DFT results

Formula & Symmetry & Method & Remark & Result \\
\hline
CePd2Sn3 & Pbcm & r2SCAN meta-GGA & the magnetic order is undecided & largest atomic moment 1.04 μB; magnetisation 0.00 T; size of the spin polarisation at Fermi level 0.00 %; lead of parallel spins over the best other order -1 meV per magnetic atom \\
Ag₂₄TcP₇Te₃₂ & No. 1 & r²SCAN+rVV10 & the magnetic order is undecided & largest atomic moment 1.21 μB; magnetisation 0.01 T; lead of parallel spins over the best other order 0.0 meV per magnetic atom \\